Computed values

Q: What does rev-vdW-DF2//r²SCAN+rVV10 give for the reaction NH2* + H2S → SH* + NH3 (surface group's replacement) on amorphous Si2N2O with 1.7 NH2, 3.4 OH and 3.4 NH per nm² (1.18 nm² cell) (remark: not checked against measurements; its edge-sharing tetrahedra may be unusually reactive; one patch of a glass that a learned potential made)?
A: The reaction energy with reactants and products at infinite separation is -0.02 eV.

Task: estimate the r²SCAN+rVV10//rev-vdW-DF2 result for the reaction MoO2Br2* + H* → MoO2Br* + HBr* on Si-terminated Mo5Si3(110) (remark: this method puts whole depositions too far uphill).
Answer: reaction energy for separately adsorbed reactants and products 1.42 eV

Task: estimate the rev-vdW-DF2 result for N(CH3)2 detachment on Al/Ru-terminated RuAl(110) (Al(N(CH3)2)(acac) → Al(acac) + N(CH3)2, all species adsorbed) (acac: acetylacetonate) (remark: this method puts whole depositions too far uphill).
Answer: reaction energy for separately adsorbed reactants and products 0.57 eV

Task: estimate the r²SCAN+rVV10//rev-vdW-DF2 result for the dissociation of adsorbed SiH3CH3 into adsorbed CH3 and SiH3 on the Ni/Si-terminated NiSi(111) surface bearing 1.3 N,N'-diisopropylacetamidinate (iPr-amd) per nm² (1.54 nm² cell, iPr-amd: N,N'-diisopropylacetamidinate) (remark: not checked against measurements; an adsorbed state may be short-lived).
Answer: reaction energy for separately adsorbed reactants and products -1.12 eV

Task: estimate the RPBE//rev-vdW-DF2 result for the reaction H2O* + O* → 2 OH* on Al/Rh-terminated RhAl(110) precovered with 6.9 Al(CH3) per nm² (supercell area of 1.01 nm²) (remark: not checked against measurements; an adsorbed state may be short-lived; the surface itself rearranges; the layer rearranges into a higher form than its reference, and a lower one may exist).
Answer: reaction energy for separately adsorbed reactants and products -0.27 eV

Q: What does r²SCAN+rVV10//rev-vdW-DF2 give for the surface reaction cyclo[CH(O)CHCHCHCHCH](ads) → C6H6(ads) + O(ads) on Rh(100) (remark: not checked against measurements)?
A: The reaction energy for separately adsorbed reactants and products is -1.25 eV.

Task: estimate the r²SCAN+rVV10//rev-vdW-DF2 result for the reaction CH2CHCH2* → CH2CCH2* + H* on Si-terminated NiSi2(111) precovered with 2.6 Si per nm² (1.15 nm² cell) (remark: not checked against measurements; the surface itself rearranges).
Answer: reaction energy for separately adsorbed reactants and products -0.16 eV

Task: estimate the HSE06-D3(BJ)//r²SCAN+rVV10 result for the reaction O-H* + O-Zr(NEtMe)3* → (O)2Zr(NEtMe)2* + HNEtMe (later ligand exchange; following O-H* + Zr(NEtMe)4 → O-Zr(NEtMe)3* + HNEtMe; the grafted Zr is bonded to one O and one OH of the surface) on amorphous Ta2O5 with 4.7 OH/nm² (1.27 nm² supercell) (remark: not checked against measurements; may be largely strain; one patch of a glass that a learned potential made).
Answer: energy change of reaction, final state = separated products -0.11 eV, reaction energy with products still adsorbed -1.16 eV and energy needed to release the adsorbed product into the gas phase 1.06 eV

Task: estimate the rev-vdW-DF2 result for SiF3* → SiF2* + F* on Si-terminated HfSi(210) (b < c < a) (remark: not checked against measurements).
Answer: reaction energy for separately adsorbed reactants and products 0.00 eV

Task: estimate the RPBE//rev-vdW-DF2 result for the reaction Co(Me-amd)2* → Co(Me-amd)* + Me-amd* on Co/Si-terminated CoSi2(110) (Me-amd: N,N'-dimethylacetamidinate) (remark: this method puts whole depositions too far uphill).
Answer: reaction energy for separately adsorbed reactants and products -3.14 eV

Q: What does r²SCAN+rVV10//rev-vdW-DF2 give for SiH2F(ads) → SiHF(ads) + H(ads) on clean Si-terminated ZrSi2(021), axes c < a < b (remark: not checked against measurements)?
A: The reaction energy for separately adsorbed reactants and products is -0.37 eV.

Q: What does HSE06-D3(BJ)//r²SCAN+rVV10 give for the etch step COF2(g) → COF (on 1 As) + F (on 1 In) (COF2 breaking its C-F bond) on bare In0.5Ga0.5As(110) (1.46 nm² cell) (remark: not checked against measurements; the alloy is an ordered stand-in)?
A: The ΔE_rxn from isolated reactants to product is -0.66 eV.